iridium gold telluride Ir2AuTe4 [Fd-3m, No. 227], P substituting for Te (P_Te), 1 out of 32
functional: r²SCAN
substitution energy: 0.3 eV

Hf2SSe2Ta2Te5 [Cm, No. 8]
functional: r2SCAN+rVV10
energy of formation: -0.9 eV per atom